DFT results

Li<sub>2</sub>InAlS<sub>4</sub> in No. 121 by DFT (PBEsol) → ΔH<sub>f</sub> -1.12 eV atom⁻¹
Ti<sub>3</sub>Pd in No. 223 by r2SCAN meta-GGA → a-axis length 5.041 Å, mass density 6.482 g cm⁻³, average nearest-neighbor distance ⟨d<sub>NN</sub>⟩ 2.595 Å; vs experiment: a = 5.055 Å (A15)